Simulation summary

When the Si¹⁺–Si³⁺–O diffusion pathway for boron in Si(001)/SiO2 interface model A (entry 6, d_Si–Si = 2.38 Å, θ_Si–O–Si = 134°) in the +1 charge state is calculated with r2SCAN (VASP, relaxed, arrangements: 3, test path: True), the migration energy is 1.22 eV. We ran r2SCAN on a Σ9(221) grain boundary in Cu and found that its excess volume per unit grain boundary area is 0.297 angstrom and its area-specific resistance is 0.254 fΩ m². We ran the mean of r2SCAN and BEEF-vdW on O/Al/Zn/Al(111) at -3% strain and found that its ΔE_ads(O, θ = 1/4 ML) is -4.43 eV, its differential O adsorption energy from 1/4 to 1/2 ML is -4.67 eV and its energy change on swapping the surface and subsurface layers under oxygen is 1.1 eV atom⁻¹. When a Σ9(114) grain boundary in Mo, second form, with its roomy atom taken out and its tight atom taken out is calculated with r2SCAN (VASP, on a learned potential's structure, cutoff ev: 450, mesh ang: 32, semicore: True), the GB segregation energy E_seg per defect is -3.19 eV and the EGB is 2.194 J m⁻². We ran r2SCAN (VASP, unrelaxed, k points: 4, spin orbit: False) on antimony substituted for germanium on the film side of the interface between amorphous Ti0.50(Si,Ge)0.50 and the Si0.5Ge0.5 substrate (sample 11, site 3, surrounded by 1 Ti and 3 Ge) and found that its dopant segregation energy referenced to the bulk is -1.66 eV and its change in electron Schottky barrier height is -0.143 eV. We ran r2SCAN on a (31-40) grain boundary in ruthenium doped substitutionally with oxygen at the site of small local atomic volume and found that its GB segregation energy E_seg per defect is -1.37 eV, its EGB is 1.42 J m⁻², its excess volume per unit grain boundary area is 0.481 angstrom and its area-specific resistance is 0.922 fΩ m². When As for Si in plane 4 (site 4, with 4 Si as neighbours) at a contact of amorphous Ti0.50Si0.50 on Si, sample 14 is calculated with HSE06 (VASP, unrelaxed, k points: 2), the dopant segregation energy referenced to the bulk is -0.31 eV and the change in electron Schottky barrier height is -0.610 eV. When O2/Ti(0001) (θO = 3/4 ML) is calculated with r2SCAN (VASP, free layers: 2, k points: 12, layers: 4), the O2 dissociation barrier height is 0.00 eV, the O2 adsorption energy (dissociative) is -10.2 eV and the WF before O2 adsorption is 4.68 eV. When S hopping along O-Si⁴⁺-O in amorphous SiO2, model D (around 128: Si-O-Si 150° and 133°) is calculated with r2SCAN (CP2K, relaxed), the energy difference for the hop (final minus initial) is -1.67 eV. When the C-doped Cu Σ5(210) grain boundary (interstitial site 1, 2× cell) is calculated with r2SCAN (VASP, on a learned potential's structure, coarse mesh), the GB segregation energy E_seg per defect is -0.9 eV and the EGB is 0.5 J m⁻². When Sb hopping along Si⁰-Si²⁺-O at a Si(110)/SiO2 interface, model C (entry 46: Si-Si 2.36 Å, Si-O-Si 141°) is calculated with PET-MAD (a learned potential), the migration energy is 0.33 eV. We ran r2SCAN on substitutional In on Si site 2 of plane 2, with 4 Si nearest neighbors, in sample 4 of an amorphous Ti0.33Si0.67 contact to Si and found that its volume increase due to the dopant is 5.19 Å^3, its residual energy after dopant removal is 0.0013 eV and its absolute residual volume change after dopant removal is 0.12 Å^3. We ran HSE06 on the Si hop via Si1+–O–Si4+ at the (111) Si/SiO2 interface (model A, across 17, θ_Si–O–Si = 139°) and found that its formation energy E_f relative to the atom in bulk crystalline Si is 3.47 eV, its energy difference for the hop (final minus initial) is 0.750 eV and its migration energy is 1.31 eV. When Ga substituting for Ge in plane 5 (site 3, 1 Ge and 3 Si neighbors) at the a-Ti0.50(Si,Ge)0.50/Si0.5Ge0.5 interface, sample 4 is calculated with HSE06 (VASP, unrelaxed, k points: 2), the dopant segregation energy referenced to the bulk is -0.44 eV and the change in electron Schottky barrier height is 0.914 eV. We ran r2SCAN on substitutional S on Si site 2 (2 Ti and 3 Si neighbors) in layer 2 of the a-Ti0.50Si0.50/Si interface (sample 14) and found that its volume increase due to the dopant is 18.5 Å^3, its residual energy after dopant removal is 0.20 eV and its absolute residual volume change after dopant removal is 15 Å^3. When Ga migration along the Si⁰-Si³⁺-O path at the Si(110)/SiO2 interface (model E, entry 2, Si-Si bond length 2.30 Å, Si-O-Si angle 121°) in the +1 charge state is calculated with HSE06 (CP2K, on relaxed structures, force limit: 0.5), the E_form vs. the atom in crystalline Si and a host of equal charge is -0.78 eV. We ran HSE06 (our DFT code, unrelaxed, k points: 2) on Ga for Si in the film (site 1, with 2 Ti and 4 Si as neighbours) at a contact of amorphous Ti0.50Si0.50 on Si, sample 6 and found that its dopant segregation energy referenced to the bulk is -0.98 eV and its change in electron Schottky barrier height is 0.156 eV. We ran r2SCAN (our DFT code, four layers) on oxygen on Ir_ML/Os/Ru(0001) and found that its energy of adsorption of additional oxygen from 1/2 up to 1 monolayer coverage is -0.16 eV. When P hopping along Ge(for Si¹⁺)-O-Si⁴⁺ at a Si(111)/SiO2 interface, model A (across 35: Si-O-Si 151°) is calculated with HSE06 (CP2K, on a learned potential's structure, spin orbit: False), the formation energy E_f relative to the atom in bulk crystalline Si is 1.52 eV. When Sn for Si in the film (site 1, with 3 Ti and 2 Si as neighbours) at a contact of amorphous Ti0.50Si0.50 on Si, sample 7 is calculated with HSE06 with spin–orbit coupling, the dopant segregation energy referenced to the bulk is -0.72 eV and the change in electron Schottky barrier height is -0.046 eV. When O/Ni_2ML/Co(0001) (+1% strain) is calculated with the mean of r2SCAN and BEEF-vdW, the ΔE_ads(O, θ = 1/4 ML) is -2.55 eV, the differential O adsorption energy from 1/4 to 1/2 ML is -1.53 eV, the energy of adsorption of additional oxygen from 1/2 up to 1 monolayer coverage is -0.03 eV and the energy change on swapping the surface and subsurface layers under oxygen is 0.00 eV atom⁻¹. We ran r2SCAN (our DFT code, on a learned potential's structure, mesh ang: 45) on a (10-12) GB in Ru (configuration 2) with one C atom at interstitial site 3 and another replacing Ru at the expanded site and found that its GB segregation energy E_seg per defect is -0.0300 eV and its EGB is 1.44 J m⁻². We ran HSE06 with spin–orbit coupling on Al_i in the a-Ti0.50Si0.50 layer of a contact to Si (site 1, coordination 2 Ti + 6 Si, wide sample #3) and found that its dopant segregation energy referenced to the bulk is -0.67 eV and its change in electron Schottky barrier height is 0.002 eV. We ran the mean of r2SCAN and BEEF-vdW on the aluminum (111) surface with adsorbed O atoms and found that its ΔE_ads(O, θ = 1/4 ML) is -4.46 eV, its differential O adsorption energy from 1/4 to 1/2 ML is -4.79 eV, its energy of adsorption of additional oxygen from 1/2 up to 1 monolayer coverage is -5.11 eV, its work function change at 1/4 ML is -0.07 eV, its ν⊥(O) at 1/4 ML is 373 1/cm and its energy change on swapping the surface and subsurface layers under oxygen is 0.00 eV atom⁻¹. When substitutional P on Si site 4 of plane 3, with 4 Si nearest neighbors, in sample 26 of an amorphous Ti0.50Si0.50 contact to Si is calculated with HSE06 with spin–orbit coupling, the dopant segregation energy referenced to the bulk is -0.31 eV and the change in electron Schottky barrier height is -0.287 eV. We ran CCSD(T) at the basis limit on the insertion of SiH(OH) into H3Si-Cl and found that its barrier to insertion is 21.72 kJ mol⁻¹ and its product energy relative to separated reactants is -187.58 kJ mol⁻¹. We ran HSE06 on Se migration along Si⁴⁺–O–Al (Al substituting for Si⁴⁺) in amorphous SiO2 under -2.1% strain in charge state -1 (model B, across site 2, Si–O–Si angle 117°) and found that its energy difference for the hop (final minus initial) is 0.01 eV. We ran HSE06 on the P jump between two O neighbors of Si⁴⁺ in amorphous SiO2 (structure A, around site 79, Si-O-Si = 137° and 138°) and found that its formation energy E_f relative to the atom in bulk crystalline Si is 2.69 eV, its energy difference for the hop (final minus initial) is -0.04 eV and its migration energy is 1.47 eV. When O2 on the (111) face of rhodium with 3/8 of a monolayer of O adatoms at sites neighboring the pair is calculated with HSE06 (our DFT code), the O2 dissociation barrier height is 0.89 eV, the O2 adsorption energy (dissociative) is -2.13 eV and the WF before O2 adsorption is 6.27 eV. We ran HSE06 (VASP, unrelaxed, k points: 4) on As for Ge in plane 3 (site 1, with 4 Ge as neighbours) at a contact of amorphous Ti0.50Ge0.50 on Ge, sample 2 and found that its dopant segregation energy referenced to the bulk is -0.65 eV and its change in electron Schottky barrier height is -0.511 eV. We ran HSE06 with spin–orbit coupling on antimony incorporated interstitially in an amorphous Ti0.50Si0.50 film contacting Si (site 2 of sample 1, with 3 titanium and 6 silicon neighbors) and found that its dopant segregation energy referenced to the bulk is -0.52 eV and its change in electron Schottky barrier height is 0.210 eV. When the in-film B-on-Si substitution with 3 Ti and 3 Si neighbours at the a-Ti0.50Si0.50-on-Si contact (site 1, wide sample 6) is calculated with HSE06 with spin–orbit coupling, the dopant segregation energy referenced to the bulk is 0.18 eV and the change in electron Schottky barrier height is 0.014 eV.